* pristine Mo(110), surface Mo atom (bonded to 10 Mo, and to Hf of the adsorbate; 0.1 Å above the adsorbate-free surface's top heavy atom) beside intact adsorbed HfCp2Me2, coverage 0.89 per nm²: r²SCAN on r²SCAN+rVV10 geometries (remark: partly dissociated, with a bond stretched by over 18%; at best metastable, as a reacted form is lower) ground-state Bader charge of Mo -0.01 e, final-state partial charge on Mo from Bader analysis, including the charge of the core hole -0.45 e